cubic TaNi (space group No. 221)
functional: optB88-vdW
remark: without LO-TO splitting
highest-frequency Γ mode without LO–TO splitting: 124 cm⁻¹